crystal, symmetry, theory, remark, result
Al6Mn3NbV2, Imm2, r2SCAN, doubtful, hole eff. mass (directional harmonic avg.) 0.615 mₑ
ScGaTe3, Cmc21, optB88-vdW, doubtful: the gap is so narrow that the bands may be inverted, hole eff. mass (directional harmonic avg.) 0.297 mₑ
Na3InP2, Ibam, r2SCAN+D4+SOC, -, hole eff. mass (directional harmonic avg.) 0.442 mₑ
magnesium boronitride, P63/m, LDA, -, hole eff. mass (directional harmonic avg.) 1.943 mₑ; isotropic shear modulus μ (Hill approximation) 97.72 GPa; modulus of elasticity (Hill average) 240.2 GPa; structural energy difference relative to the P63/mmc form -45.58 meV/atom; ν_VRH 0.229
BrFr2I4P, I4mm, PBEsol, -, hole eff. mass (directional harmonic avg.) 1.227 mₑ; isotropic shear modulus μ (Hill approximation) 4.65 GPa; modulus of elasticity (Hill average) 11.80 GPa; second-order elastic constant C11 12.26 GPa; second-order elastic constant C12 4.75 GPa; second-order elastic constant C13 7.26 GPa
KRbGeAs2, Ima2, rev-vdW-DF2, -, hole eff. mass (directional harmonic avg.) 0.953 mₑ
Sr2ZnO2ClBr, I4mm, r2SCAN+D3(BJ), -, hole eff. mass (directional harmonic avg.) 0.728 mₑ
B2Ba2MgS6, C2/m, WC, doubtful, hole eff. mass (directional harmonic avg.) 0.671 mₑ
Ag2UO4, I4/mmm, r2SCAN-L, -, hole eff. mass (directional harmonic avg.) 1.245 mₑ
K4O3Pd2S3, Cm, AM05, doubtful, hole eff. mass (directional harmonic avg.) 2.694 mₑ
LaS3TeTl2Y, Pm, LDA, -, hole eff. mass (directional harmonic avg.) 0.435 mₑ
ordered Cs2CdSe0.5S1.5, Cm, r2SCAN+D3(BJ)-ATM, doubtful, hole eff. mass (directional harmonic avg.) 1.881 mₑ